{"formula": "ordered MgS₀.₅Te₀.₅", "sg": "P4̄m2", "xc": "MS0", "energy relative to the I-42d order [meV/atom]": 27.78}
{"formula": "lithium aluminate", "sg": "Aem2", "xc": "RPA@r2SCAN", "energy relative to the I-42d order [meV/atom]": 90.36}
{"formula": "Ga2AsSb", "sg": "Aem2", "xc": "HSE06", "remark": "doubtful: it includes the strain energy of another functional's geometry", "energy relative to the I-42d order [meV/atom]": 2.620}
{"formula": "silver gallium selenide", "sg": "P4̄m2", "xc": "PET-OMat-S (machine-learned potential)", "energy relative to the I-42d order [meV/atom]": 28.12}
{"formula": "Ti2Pd2GaSb", "sg": "Pmm2", "xc": "HSE06", "energy relative to the I-42d order [meV/atom]": 16.12}